DFT results

Q: What does PBE give for Pb5O2F6 (Cm)?
A: The enthalpy of formation is -1.93 eV/atom.

Task: estimate the r²SCAN result for BaLu2MgO5 (Immm, no. 71).
Answer: enthalpy of formation -3.41 eV/atom

Q: What does PBE give for AcTe2 (P4/nmm)?
A: The enthalpy of formation is -1.42 eV/atom.

Task: estimate the PBE result for Ni4Ga5 (R-3m, no. 166).
Answer: enthalpy of formation -0.36 eV/atom

Task: estimate the r²SCAN result for GdIr3 (R-3m, no. 166).
Answer: enthalpy of formation -0.61 eV/atom

Task: estimate the r2SCAN+U result for FeMoO(PO4) (Pnma, no. 62).
Answer: enthalpy of formation -2.14 eV/atom

Task: estimate the r2SCAN+rVV10 result for cupric iodate (P2_1, no. 4).
Answer: enthalpy of formation -0.45 eV/atom
Measurements on Cu(IO3)2 (phase not stated) find a formation enthalpy of -389.5 kJ/mol (298 K).

Task: estimate the r2SCAN+rVV10 result for Ba2AuN (P-3m1, no. 164).
Answer: enthalpy of formation -0.69 eV/atom

Task: estimate the r²SCAN result for Tl2SiTe3 (P-1).
Answer: enthalpy of formation -0.27 eV/atom

Q: What does r2SCAN+rVV10 give for TiSnS3 (R-3, no. 148)?
A: The enthalpy of formation is -1.03 eV/atom.

Q: What does r²SCAN give for U4BeSi3 (Cmc2_1, no. 36)?
A: The enthalpy of formation is -0.27 eV/atom.

Task: estimate the optB86b-vdW result for Bi2AuO4I (C2/m, no. 12).
Answer: enthalpy of formation -0.84 eV/atom

Q: What does r²SCAN give for MgOsF6 (R-3, no. 148)?
A: The enthalpy of formation is -2.60 eV/atom.

Q: What does r2SCAN+U give for NaBi4CoO8 (P-1, no. 2) (non-spin-polarized)?
A: The enthalpy of formation is -1.34 eV/atom.

Task: estimate the r²SCAN result for RhPtGe (P-62m, no. 189).
Answer: enthalpy of formation -0.39 eV/atom

Task: estimate the r²SCAN result for WB3P5 (P3m1, no. 156).
Answer: enthalpy of formation -0.43 eV/atom

Task: estimate the r²SCAN result for Ca2Fe2RuO8 (C2).
Answer: enthalpy of formation -2.01 eV/atom

Q: What does r2SCAN+U give for NaVF3 (P6_322, no. 182)?
A: The enthalpy of formation is -2.93 eV/atom.

Q: What does r²SCAN give for Li4RhOsO6 (C2, no. 5)?
A: The enthalpy of formation is -1.69 eV/atom.

Q: What does r2SCAN+rVV10 give for LaYbSb (I4/mmm, no. 139)?
A: The enthalpy of formation is -1.10 eV/atom.

Q: What does r²SCAN give for Zr2FeNiSi2 (P-62m) (no spin)?
A: The enthalpy of formation is -0.71 eV/atom.

Task: estimate the r²SCAN result for Cr4CoGaGe2 (I4/mcm, no. 140).
Answer: enthalpy of formation -0.07 eV/atom

Task: estimate the r2SCAN+rVV10 result for YMgAgP2 (P3m1, no. 156).
Answer: enthalpy of formation -1.01 eV/atom

Task: estimate the HSE06 result for HgHfF6 (P4_2/m, no. 84).
Answer: enthalpy of formation -3.02 eV/atom